Calculated properties

Task: estimate the DFT (r2SCAN) result for PbPt2Sb (space group Pmmn).
Answer: incompressibility 119 GPa

Q: What does r²SCAN+rVV10 give for HfBeTe (space group P-3m1)?
A: The incompressibility is 53 GPa.

Task: estimate the DFT (r2SCAN) result for SrAg4PdAl4Si4O18 (space group I41/amd).
Answer: incompressibility 48 GPa

Q: What does r²SCAN+rVV10 give for Be3Ba4SiO6N2 (space group C2/m)?
A: The incompressibility is 105 GPa.